{"compound": "O vacancy with added F near the amorphous Al2O3/amorphous In3GaZn2O8 interface", "system": "z = 6.7 Å into amorphous In3GaZn2O8, with z = 0 at interface 2", "method": "r²SCAN", "remark": "one site in one model; the defect moves or rebonds away from this site; a lower structure may be missing; not checked against measurements", "E_b(F) referenced to F interstitial 5.9 Å inside a-In3GaZn2O8, bound > 0, E_F = E_V of a-In3GaZn2O8 [eV]": -0.25, "binding energy (positive if bound) relative to interstitial F 5.9 Å into the amorphous In3GaZn2O8, Fermi level at mid-gap of amorphous In3GaZn2O8 [eV]": -0.25, "F dissociation energy to interstitial F 5.9 Å into a-In3GaZn2O8, E_F at the CBM of a-In3GaZn2O8 [eV]": -0.25}